Simulation summary

1. MoSeTe in P63mc: LDA wavenumber of the lowest-lying optical phonon at the Brillouin zone centre (negative if imaginary) 27.03 cm⁻¹
2. Mo2N3Zr in Cmc21: MACE-MPA-0 (machine-learned potential) wavenumber of the lowest-lying optical phonon at the Brillouin zone centre (negative if imaginary) 97.69 cm⁻¹
3. ordered In0.4Ga0.4Al0.2P in R3m: PET-OMAD-S (machine-learned potential) wavenumber of the lowest-lying optical phonon at the Brillouin zone centre (negative if imaginary) 41.82 cm⁻¹
4. CrFe2 in Fmmm: PET-OMat-S (machine-learned potential) (remark: not the ground state) wavenumber of the lowest-lying optical phonon at the Brillouin zone centre (negative if imaginary) 142.7 cm⁻¹
5. Ga3In3Se2Te4 in Cm: PET-OMat-S+D3(BJ) (machine-learned potential) wavenumber of the lowest-lying optical phonon at the Brillouin zone centre (negative if imaginary) 34.01 cm⁻¹
6. Ga3Ge4Te4Tl in Cm: PET-OMat-S+D3(BJ) (machine-learned potential) wavenumber of the lowest-lying optical phonon at the Brillouin zone centre (negative if imaginary) 29.31 cm⁻¹
7. BaLi4N2 in I41/amd: PET-OMAD-S (machine-learned potential) wavenumber of the lowest-lying optical phonon at the Brillouin zone centre (negative if imaginary) 57.23 cm⁻¹
8. NiPdGe2 in Pmn21: MACE-MPA-0 (machine-learned potential) wavenumber of the lowest-lying optical phonon at the Brillouin zone centre (negative if imaginary) 78.08 cm⁻¹